reaction Ir(MeCp)(cod)* → Ir(cyclo[C(CH2)CHCHCHCH])(cod)* + H* on Ir(211) precovered with 7.7 CO per nm², 1.82 nm² cell, cod: 1,5-cyclooctadiene by harmonic transition-state theory on RPBE//rev-vdW-DF2 (remark: any barrier to entering the layer is left out; may be too fast, as any rise to the separated fragments isn't counted) => log10(reaction probability per collision from the gas) at 300 °C, site blocking by the layer ignored -24.2
the reaction SiCl4* → SiCl3* + Cl* on Si-terminated CoSi2(111) precovered with 1.8 PF3 per nm², 1.12 nm² cell by harmonic transition-state theory on RPBE//rev-vdW-DF2 (remark: may be too fast, as any rise to the separated fragments isn't counted) => log10(reaction probability per collision from the gas) at 300 °C, site blocking by the layer ignored -19.9